amorphous gallium zinc oxide with an atomic Ga:Zn ratio of 1:1, O atom (bonded to 1 Ga and 3 Zn; to 3 Zn without the defect; 3.10 Å from the defect) at an O vacancy holding two H (charge +2; as one H on metal and a hydroxyl; the missing O was bonded to 2 Ga and 1 Zn; nearest metals Zn at 1.7 Å, Ga at 1.8 Å, Ga at 3.0 Å, Ga at 3.1 Å and Ga at 3.6 Å) / DFT-r2SCAN (remark: such values missed their lab check; a learned potential made the glass; includes a lasting rearrangement of the glass) / ¹⁷O NMR quadrupolar coupling parameter C_Q: -2.51 MHz / electric field gradient asymmetry parameter: 0.79
monoclinic HfO2 [P21/c], Lu on Hf's site next to W on Hf's site, charge -1, spin 1, about C1 symmetry / DFT-HSE06 / N↑ − N↓ summed over all Hf atoms: 0.06 electrons / N↑ − N↓ summed over all Lu atoms: 0.00 electrons / N↑ − N↓ summed over all O atoms: 0.43 electrons / N↑ − N↓ summed over all W atoms: 1.51 electrons
clean Si(111)-(2×2) with adatoms, reaction SiH2I2(g) → SiH2I* + I* (dissociative adsorption; SiH2I goes to the Si rest atom and I to the Si adatom) at an adatom and the nearest rest atom (bare Si and bare Si), cell cross-section 1.54 nm² parallel to the surface / RPBE//r2SCAN+rVV10 (remark: not checked against measurements) / adsorption energy before reaction (negative if bound): 0.16 eV / E(product) − E(separated reactants): -1.52 eV
splitting of Al(CH3)ClF* into AlClF* + CH3* on the mixed aluminum/ruthenium-terminated RuAl(110) surface / harmonic transition-state theory on r2SCAN+rVV10//rev-vdW-DF2 (remark: the same calculation in rev-vdW-DF2 missed its lab check on barriers; the slab's lower magnetic state isn't used) / log10(kf/s⁻¹) at 200 °C: 11.3 / log10(kf/s⁻¹) at 300 °C: 11.5 / log10(kf/s⁻¹) at 400 °C: 11.6 / common logarithm of the rate constant of the back reaction in s⁻¹ per site, at 300 °C and unit coverages: 10.1 / log10 of the reaction probability per gas-surface collision at 300 °C: 0.0
AlN (0001) face with adsorbed fluorine (F/top-layer Al atomic ratio = 0.75), surface Al atom (bonded to F and 3 N; 1.7 Å below the adsorbate-free surface's top heavy atom) beside intact adsorbed NH3, at a coverage of 1.00/nm² / PBEsol ΔSCF on r2SCAN+rVV10 geometries (remark: its lab check passed, but had no case like this; the slab has an unscreened polarization field; the slab's own field lowers the top's lines by roughly 0.55 eV against the substrate's; its calibration, in a metal, may not carry over; a bond of the surface opens) / Al 2p3/2 core-level binding energy (CLBE, from the surface's pre-adsorption vacuum level, aligned to one measured peak): 79.66 eV
dissociation of adsorbed COOH into adsorbed CO and OH on Si-terminated ZrSi2(021) (lattice parameters c < a < b) / RPBE//rev-vdW-DF2 (remark: not checked against measurements) / reaction energy at infinite separation of the adsorbed species: -0.70 eV
Si(SiH3)(OH)2-SiH3 + HO2⁻ reaction in water (Si–Si bond oxidation, silicon cluster model), etchant 1 mol dm⁻³, 1 additional explicit solvent water, stepwise oxidation / r2SCAN-D4/SMD//B3LYP-D4 (remark: this method missed its lab check; with so few waters the separated reactants lie too high, so the etchant seems too reactive) / relative Gibbs energy of the pre-reactive complex (25 °C, separated reactants as zero): -19.3 kJ mol⁻¹ / ΔG(separated reactants → intermediate adduct) at 25 °C: -16.5 kJ mol⁻¹ / Gibbs free energy change from the separate reactants to transition state 2 (Si–O bond formation, Si–Si and O–O bond rupture, H transfer) at 25 °C: -32.5 kJ mol⁻¹ / G(product complex) − G(separated reactants) at 25 °C: -554.1 kJ mol⁻¹
SiC [P63mc, No. 186], 6H, (0001)[1-100] shear, all other stress components relaxed / DFT-r2SCAN / stiffness of the softest long-wavelength acoustic mode at a shear strain of 24.5%: 50.4 GPa
amorphous indium zinc oxide with an atomic In:Zn ratio of 1:2, In atom (bonded to 5 O; 2.78 Å from the defect) at interstitial H (charge -1; as a hydroxyl; nearest metals Zn at 2.2 Å, Zn at 2.5 Å, Zn at 2.6 Å, In at 2.8 Å and In at 2.9 Å) / DFT-r2SCAN (remark: not checked against measurements; a learned potential made the glass; it may ionize in a larger cell; metals trap two of the electrons, and in HSE06 such forms are almost never as stable as charge +1; without the cell's charged background, about 0.2 eV higher per unit of positive charge; with the core hole its sign may differ) / initial-state ΔBE(In 1s) vs. the In mean in the defect-free film: 0.33 eV / initial-state ΔBE(In 1s) vs. the same atom without the defect: -0.16 eV
Lu_W in free-standing monolayer 2H-WSe2 / rev-vdW-DF2 (remark: a further charge may be stable) / stable charge state at midgap Fermi level: -1 e
intermediate in the aqueous cleavage of the Si-O bond of Si(CH3)2F-OSiH3 (a cluster model of a low-k organosilicate) by water (helped by H3PO4), 3 further explicit waters, etchant at 1 mol/L, associative path; at this point: adduct / B3LYP-D4/C-PCM / interatomic distance r(Si-O) for the bond to the departing group: 1.701 Å
amorphous In-Ga oxide (In:Ga = 2:1), O atom (bonded to 3 In and 1 Ga at 1.95 to 2.30 Å), defect-free, quenched sample 4 / LAK on r2SCAN geometries (remark: such values missed their lab check; a learned potential made the glass) / ¹⁷O NMR quadrupolar coupling parameter C_Q: 2.56 MHz